LiLa4Te5 (I4), (001) surface
functional: r²SCAN+rVV10
surface energy: 0.55 J/m²

orthorhombic GaCl2F (Immm)
functional: r2SCAN
energy of formation: -1.81 eV per atom

LiCu3TiS4 (P-43m)
functional: HSE06
net moment: 0.00 μB per atom

Ba3ZnO4 (R-3c), (0001) surface
functional: r2SCAN
ionization potential: 3.24 eV

K2Ge(PO4)2 (P-3)
functional: r²SCAN+rVV10
density: 3.17 g/cm³
energy above competing phases: 5 meV/atom
cohesive energy: 5.10 eV/atom

rhombohedral CaIn2Se4 (R-3m)
functional: HSE06+D3
energy of formation: -1.07 eV per atom

trigonal Ag2HfCl6 (P-31m)
functional: r²SCAN+rVV10
bulk modulus: 46 GPa

tetragonal boron phosphide (BP) (P4_2/mnm)
functional: HSE06 with spin-orbit coupling
computed band gap: 1.07 eV
measured: BP (F-43m): band gap = 2.0 eV (298 K)